{"compound": "trigonal hafnium tin selenide (HfSn2Se6)", "space_group": "P-31m", "system": "2D sheet, 2 monolayers", "method": "rev-vdW-DF2", "ionisation energy [eV]": 6.2}